Q: What does HSE06 give for oxygen-vacancy–nitrogen complex near the interface of an amorphous Al$_2$O$_3$ film on amorphous In$_3$GaZn$_2$O$_8$ (6.7 Å into the amorphous In3GaZn2O8 from interface 2) (remark: one site in one model; shallow levels aren't counted; includes a wider rearrangement of the stack; a more oxidized form may be more stable; its depth differs with its charge)?
A: The stable charge state at the VBM of amorphous In$_3$GaZn$_2$O$_8$ is 5 e.

Task: estimate the r²SCAN+rVV10 result for held-flat layered hexagonal Al$_{0.75}$Sc$_{0.25}$N with 6.25% O substituting on the anion sublattice and 2.08% charge-compensating vacancies on the cation sublattice (clamped to the wurtzite phase's (0001) plane at +2% biaxial strain, one quasi-random Al35Sc12N45O3 cell) (remark: the same calculation in HSE06 missed its lab check).
Answer: theoretical E$_g$ (counting any defect levels) 2.29 eV

Task: estimate the PBEsol on HSE06 geometries result for Rh incorporated on the Si sublattice (Rh$_{\mathrm{Si}}$) in 4H-carborundum (4H polytype, charge 0, spin 1/2, on the hexagonal site of Si, about Cs symmetry, nucleus: C with 4 Si at 1.88 to 1.89 Å, 4.76 Å from the atom with the most spin).
Answer: carbon-13 contact hyperfine coupling 16.4 MHz, b(¹³C) (where A∥ = a + 2b) 2.07 MHz and net spin within the atom's Voronoi cell 0.021 electrons

Task: estimate the binary-encounter-Bethe (BEB) theory on Hartree-Fock orbitals with an ωB97M-V threshold result for gaseous IF3 (name: iodine trifluoride) (remark: this method missed its lab check).
Answer: σ$_{max}$ (total electron-impact ionization) 6.58 Å²

Q: What does HSE06 give for a Li–Cu defect pair (Li$_{\mathrm{Zn}}$–Cu$_{\mathrm{Zn}}$) in zincite (zinc monoxide) (charge 0, spin 1, about Cs symmetry, nucleus: O with 1 Cu at 1.85 Å, 2 Zn at 1.97 Å and 1 Li at 2.17 Å, 1.85 Å from the atom with the most spin)?
A: The local p-channel spin population (PAW-sphere projection) is 0.271 electrons.

Task: estimate the HSE06 result for Te incorporated on the O sublattice (Te$_{\mathrm{O}}$) in baddeleyite (zirconium(IV) oxide) (charge -1, spin 1/2, on the O site with 3 Zr at a mean 2.09 Å, about C1 symmetry, nucleus: Zr with 7 O at 2.04 to 2.39 Å and 1 Te at 3.41 Å, 4.12 Å from the atom with the most spin) (remark: hardly checked against measurements for such a metal; much of the isotropic part may be the PAW potential's error; the isotropic part is numerically unsure by about 3 MHz; the orbital term is left out, and may be large; the isotropic part lacks core polarization).
Answer: isotropic component of the ⁹¹Zr hyperfine tensor 2.92 MHz

Q: What does DD-PBE0 on HSE06 geometries give for Se on Si's site next to Se on Si's site in diamond cubic Si in Fd-3m (charge +1, spin 1/2, about D3d symmetry, nucleus: Si with 4 Si at 2.35 to 2.37 Å, 3.74 Å from the atom with the most spin, mean of 12 alike) (remark: probably depends on the cell's size; sensitive to the k-mesh; the isotropic part lacks core polarization)?
A: The isotropic part of the ²⁹Si hyperfine tensor is -11.5 MHz and the anisotropic HF interaction constant b for ²⁹Si (defined by A∥ = a + 2b) is -0.48 MHz.

Q: What does r2SCAN give for an O atom (bonded to 3 In and 1 Zn; 3.91 Å from the defect) at an O vacancy holding two H (charge +2; as one H on metal and a hydroxyl; the missing O was bonded to 1 In, 1 Ga and 1 Zn; nearest metals Zn at 1.9 Å, Ga at 1.9 Å, In at 2.3 Å, Ga at 3.3 Å and In at 3.7 Å) in non-crystalline In–Ga–Zn oxide with [In]:[Ga]:[Zn] = 3:2:1 (remark: such values missed their lab check; a learned potential made the glass; the sign means little, as η is near 1)?
A: The ¹⁷O QCC (C_Q) is 2.40 MHz and the electric field gradient asymmetry parameter is 1.

Q: What does transition-state theory on RPBE//r²SCAN+rVV10 give for the etch step (*O)3SiCl + H2O(g) → (*O)2SiCl(OH) + *OH (H2O breaking the Si-O back bond) on low-cristobalite SiO$_2$(101) surface with 4.9 Cl per 100 Å² (1.63 nm² cell) (remark: r2SCAN+rVV10 missed its lab check on barriers)?
A: The base-10 logarithm of the reaction rate in s⁻¹ per unoccupied site, starting from the gaseous reactant at 1 Torr and 25 °C is -25.1, the base-10 logarithm of the reaction rate in s⁻¹ per unoccupied site, starting from the gaseous reactant at 1 Torr and 250 °C is -13.4 and the base-10 logarithm of the reaction rate in s⁻¹ per unoccupied site, starting from the gaseous reactant at 1 Torr and 600 °C is -7.1.

Task: estimate the HSE06 on r²SCAN geometries result for an O atom (bonded to 1 Ga and 3 Zn; 3.05 Å from the defect) at an O vacancy holding one H (charge -1; as H on metal; the missing O was bonded to 2 Ga and 1 Zn; nearest metals Zn at 1.8 Å, Ga at 1.9 Å, Ga at 2.1 Å, Zn at 2.7 Å and Ga at 3.4 Å) in non-crystalline Ga-Zn oxide of metal composition Ga:Zn = 1:2 (remark: such values missed their lab check; a learned potential made the glass; metals trap two of the electrons, and in HSE06 such forms are almost never as stable as charge +1).
Answer: ¹⁷O QCC (C_Q) 2.32 MHz

Q: What does r²SCAN molecular dynamics give for the recoil ejection of TiCl3 from the surface of initially clean TiN(100) in which N is replaced by 3 Cl, 5.6 per square nanometre (kick along the outward normal to the group TiCl3 as a whole, which has 2 Ti-Cl bonds to the surface and whose Ti lies 1.39 Å below the highest atom, 0.71 nm² cell at 0 K, one trajectory after a recoil of 0.7788 eV, the departing fragment being the kicked atoms with any ligands that hung on them, less any that have broken away) (remark: may be off, as the trajectory didn't conserve energy well)?
A: The kinetic energy of the leaving fragment in the normal direction, t = 66.94 fs is 0.19 eV, the kinetic energy of the leaving fragment in the normal direction, t = 210.09 fs is 0.11 eV, the kinetic energy of the leaving fragment in the normal direction, t = 381.32 fs is 0.04 eV and the kinetic energy of the leaving fragment in the normal direction, t = 541.31 fs is 0.09 eV.

Task: estimate the HSE06+D3(BJ)//r²SCAN+rVV10 result for Mn_6 cluster on 1L-MoSe$_2$ (lowest form found, unreacted with the surface) (remark: the same calculation in r2SCAN+rVV10 missed its lab check; the program warned about an electronic state; its magnetic state differs between methods).
Answer: E$_b$ = [n E$_{adatom}$/slab − E$_{cluster}$/slab − (n − 1) E$_{slab}$]/n 0.66 eV and per-atom atomisation energy of the adsorbed cluster into gas-phase atoms, leaving the clean slab 1.46 eV

Task: estimate the PBEsol on HSE06 geometries result for a Nb–In defect pair (Nb$_{\mathrm{Hf}}$–In$_{\mathrm{Hf}}$) in monoclinic hafnium(IV) oxide in P2$_1$/c (charge -1, spin 1/2, about C1 symmetry, nucleus: In with 7 O at 2.12 to 2.39 Å, part of the defect, 3.84 Å from the atom with the most spin) (remark: the isotropic part lacks core polarization).
Answer: ¹¹⁵In isotropic hyperfine constant 253 MHz and axial hyperfine parameter b for indium-115 (with A∥ = a + 2b) 1.84 MHz

Q: What does r²SCAN+rVV10 give for the band of the antisymmetric Ru-O stretch of O bonded to three Ru (2 modes per cell) at the reacting site after the step OMe* → O* + CH3* (earlier: OMe is adsorbed alone) on Ru(0001) with no preadsorbed species (1.0 nm² cell) (remark: not checked against measurements; the product may have lower forms)?
A: The IR band intensity per simulation cell (electric field along the surface normal) is 0.0 km/mol.

Task: estimate the r²SCAN on r²SCAN+rVV10 geometries result for a substrate-free Hf$_{0.5}$Zr$_{0.5}$O$_2$ film with a thickness of 6 cation layers, cut parallel to the (001) plane of the polar Pca21 crystal (polar axis c, Hf and Zr in alternate planes, 1×2 cell, with 2 × (OH⁻ added on the positive face and H⁺ added on the negative face), doped with 2 Dy for Hf and 1 O vacancy per 53 Å² cell, dopants in the outermost cation layer at the polarization's negative face) (remark: not checked against measurements; includes a lasting rearrangement of the host).
Answer: solution energy per dysprosium atom from bixbyite Dy$_2$O$_3$, releasing monoclinic HfO$_2$ -0.362 eV per Dy

Task: estimate the RPBE//rev-vdW-DF2 result for the CH$_3$CH$_2$OH* → CH$_3$CH$_2$O* + H* step on the (111) facet of Rh precovered with 1.3 hfac per nm² (1.57 nm² cell, hfac: hexafluoroacetylacetonate) (remark: any barrier to entering the layer is left out).
Answer: E$_a$,app (from the gas-phase reactant) 1.07 eV

Q: What does TASK on r²SCAN geometries give for Be-doped SiGe (F-43m, 3.7×10²⁰ cm⁻³, 1.56% of Si sites substituted) (ordered alloy, periodic array of neutral dopants, at the undoped r2SCAN lattice, no spin-orbit coupling) (remark: not checked against measurements)?
A: The E$_V$ − E$_F$ is 0.298 eV and the Fermi level position below the conduction band minimum is 1.327 eV.

Q: What does PBEsol give for the band of the O-H stretch of weakly hydrogen-bonded OH bonded to Hf and two La (one mode per cell) at the reacting site before the step O-HfCl3* + H2O → O-HfCl2(OH)* + HCl (earlier: HfCl4 binds at O-H and loses Cl as HCl) on hydroxylated hexagonal La2O3(0001), with 10.0 OH per nm² (1.2 nm² cell) (remark: not checked against measurements; one of several forms of this termination; rough, from few k-points)?
A: The IR intensity per cell summed over both in-plane directions is 16 km/mol.

Task: estimate the r²SCAN+rVV10 result for a substrate-free Hf$_{0.5}$Zr$_{0.5}$O$_2$ film with a thickness of 12 cation layers, cut parallel to the (011) plane of the polar Pca21 crystal (polar axis c, Hf and Zr in alternate planes, with 3 H2O taken up on each face and 1 × (H⁺ taken off on the positive face and H⁺ added on the negative face) per 37 Å² cell) (remark: not checked against measurements).
Answer: surface stress f$_{xx}$ (x along the 5.25 Å cell edge, tensile > 0) -0.18 N/m, surface stress f$_⊥$ (perpendicular to the 5.25 Å cell edge, positive for tension) 1.18 N/m and absolute shear surface stress along the 5.25 Å lattice vector 0.12 N/m

Q: What does r²SCAN+rVV10 give for the etch step (*Ge)2GeBr2 → the surface without it + GeBr2(g) (GeBr2 leaving; once the site has reacted with 1 HBr) on (2×1)-reconstructed Ge(100) surface with each dimer atom capped by a single H (1.28 nm² cell) (remark: this method missed its lab check on barriers; a lower path may exist; no saddle was found)?
A: The activation energy barrier is 2.54 eV.

Task: estimate the harmonic transition-state theory on RPBE//rev-vdW-DF2 result for the reaction Mo(N(CH3)2)4* → Mo(N(CH3)2)3* + N(CH3)2* on Mo(321) precovered with 3.0 N(CH3)2 per nm² (1.67 nm² cell) (remark: may be too fast, as any rise to the separated fragments isn't counted).
Answer: log10 of the probability of reaction per impinging gas molecule at 300 °C, provided the layer does not block it -39.7

Q: What does PBE0-D3(BJ)/SMD//B3LYP-D4 give for the cleavage of the In–N bond by aqueous HF$_2$⁻ in the InF$_2$(H$_2$O)-NHIn(OH)$_2$(H$_2$O) cluster model of InN (3 further explicit waters, etchant at 1 mol/L, a path on which the metal first binds the new group) (remark: this method missed its lab check; includes the metal's uptake of water; the metal may hold too few waters; forms with a further bridge, which can be much lower, were left out)?
A: The free energy of the pre-reaction complex with respect to the isolated reactants at 25 °C is -48.1 kJ/mol, the ΔG‡ of the first step (concerted In–F formation and In–O cleavage) measured from the separated reactants at 25 °C is -14.7 kJ/mol, the relative free energy of the pre-cleavage intermediate carrying a new non-aqua ligand on the metal (25 °C, sum of isolated reactants set to zero) is -59.9 kJ/mol, the Gibbs free energy of TS2 (In–N bond cleavage with H transfer) relative to the separated reactants at 25 °C is 5.9 kJ/mol and the relative free energy of the product complex (PC) at 25 °C, with the sum of the isolated reactants set to zero is -64.3 kJ/mol.

Q: What does r²SCAN+rVV10 give for the reaction Si-O + H2S → Si-SH + H-O of one molecule with one Si-O bond in OH-containing amorphous SiO$_2$ (OH/Si molar ratio 1/6, cell composition Si$_{36}$O$_{75}$H$_6$) (at one 1.61 Å bond picked as typical, with the attacked Si bonded to 4 O, and the leaving O to 2 Si at an angle of 150° to the bond) (remark: this method missed its lab check on reaction energies; the glass is a bond-switching model)?
A: The reaction Gibbs energy at 25 °C and 1 bar partial pressure of each gas is 2.26 eV, the reaction Gibbs energy at 400 °C and 1 bar partial pressure of each gas is 2.88 eV and the reaction Gibbs energy at 900 °C and 1 bar partial pressure of each gas is 3.65 eV.

Task: estimate the r²SCAN on HSE06 geometries result for a N–Ga defect pair (N$_{\mathrm{O}}$–Ga$_{\mathrm{In}}$) in bixbyite diindium trioxide (charge +3, spin 1, on the In site with 6 O at a mean 2.19 Å, about C1 symmetry, nucleus: In with 6 O at 2.09 to 2.44 Å, 3.3 Å from the atom with the most spin) (remark: the ground state is unsure; the isotropic part lacks core polarization).
Answer: ¹¹⁵In isotropic hyperfine constant 18.6 MHz and axial hyperfine parameter b for indium-115 (with A∥ = a + 2b) 3.19 MHz

Task: estimate the r2SCAN result for Ni_In substitutional defect in the In core of a pure-edge Lomer dislocation in InP (indium monophosphide) in F$\bar{4}$3m (Burgers vector 1/2⟨110⟩, line along ⟨110⟩, glide plane (001), core structure: 5/7 ring, one defect per 16.7 Å of line) (remark: the crystal between the cell's cores is strongly sheared).
Answer: shortest interatomic distance from Ni in the bulk crystal (charge state -1) 2.32 angstrom, Löwdin charge of Ni in the bulk, charge state -1 0.86 e and Hirshfeld moment on the Ni atom in the bulk crystal (q = -1) 1.29 μB

Q: What does ωB97M-V/SMD//B3LYP-D4 with no outer waters give for the [Hf(C$_5$H$_9$NO$_2$)(OH)$_4$(H$_2$O)] species in an aqueous medium (octahedral, singlet, ligand bound by 1 carboxyl O, protonated at amine N; ligand, in any protonation state: L-prolinate)?
A: The HOMO eigenvalue is -10.421 eV, the E$_{LUMO}$ (possibly a diffuse state) is 0.727 eV, the Gibbs energy of solvation in a continuum solvent is -280.6 kJ/mol and the molecular electric dipole moment is 27.49 D.

Q: What does r2SCAN give for an O atom (bonded to 3 In at 2.05 to 2.06 Å) in non-crystalline In–Ga–Zn oxide with [In]:[Ga]:[Zn] = 4:1:1 (defect-free, quenched sample 5) (remark: such values missed their lab check; a learned potential made the glass)?
A: The ¹⁷O QCC (C_Q) is 5.24 MHz and the electric field gradient asymmetry parameter is 0.32.

Q: What does HSE06 on r²SCAN geometries give for a Zn atom (bonded to 4 O; 2.62 Å from the defect) at interstitial H (charge +1; as a hydroxyl; nearest metals Zn at 2.4 Å, Zn at 2.6 Å, Zn at 2.6 Å, Zn at 2.8 Å and Zn at 2.9 Å) in amorphous In-Zn oxide (In:Zn = 1:5) (remark: such values missed their lab check; a learned potential made the glass; includes a lasting rearrangement of the glass)?
A: The electric quadrupole interaction constant C_Q(⁶⁷Zn) is 23.5 MHz.

Q: What does PBEsol give for disorder due to antisite defects in ScAl in Pm$\bar{3}$m (long-range order parameter 0.00, where 1 is ordered and 0 random, begun with parallel moments) (remark: the lattice partly rebuilt itself on relaxing; a cell changed shape, which a film might not allow; relaxed without spin)?
A: The estimated relative weight of Sc states in the Fermi-level PDOS is 94 % and the estimated relative weight of Al states in the Fermi-level PDOS is 6 %.

Q: What does ωB97X-D3(BJ) give for gaseous Ir(EtCp)Cl2?
A: The μ$_{tot}$ is 7.96 D.

Task: estimate the rev-vdW-DF2 result for the elementary step Si$_3$H$_8$(ads) + Cl(ads) → SiH$_3$SiH$_2$SiH$_2$(ads) + HCl(ads) on Si-terminated TaSi$_2$(10$\bar{1}$2) at a precoverage of 7.9 Cl nm⁻² (1.53 nm² cell) (remark: the layer has a lower arrangement that the search missed; the barrier may be too high, as the path starts above the reactants' lowest state; the surface itself rearranges; the layer rearranges into a higher form than its reference, and a lower one may exist; may include a further rebuilding of the surface).
Answer: Si–H distance in the transition state, breaking bond 1.99 angstrom, length of the forming H-Cl bond in the transition state 1.45 angstrom, abs(ν$_{imag}$) at the TS, rigid slab 368 cm^-1, net adsorbate charge at the transition state from Bader analysis -0.30 e and change in forward activation energy on including zero-point energy -0.11 eV

Task: estimate the r²SCAN+rVV10 result for MoCl$_5$ adsorbed on Si$_{0.5}$Ge$_{0.5}$(100) with OH on the Si and H on the Ge of each dimer, on alternate sides of the row (coverage 0.82 per nm², intact) (remark: the gap nearly closes, so it's sensitive to the cell and method; one random arrangement of the alloy).
Answer: q$_{ads}$ (Bader, net) -0.69 e, vacuum level shift ΔE$_{vac}$ due to adsorption 1.48 eV and absolute value of the Hirshfeld magnetic moment on the adsorbate 1.66 μB